formula & system & theory & remark & initial-state Zn 2p core-level binding-energy shift relative to the perfect crystal, averaged over 3 atoms 2.0 Å from the defect center [eV] & initial-state Zn 2p BE shift vs. pristine bulk (one atom, 2.9 Å from defect center) [eV] & initial-state Zn 2p core-level binding-energy shift relative to the perfect crystal, averaged over 3 atoms 3.1 Å from the defect center [eV] & initial-state Zn 2p BE shift vs. pristine bulk (one atom, 3.7 Å from defect center) [eV] \\
\hline
zincite (zinc(II) oxide) & pair made of a Li interstitial defect and a N substitutional on O, charge 0 & DFT (r2SCAN) & such values missed their lab check, which had only other elements & 0.09 & -0.18 & 0.37 & -0.03 \\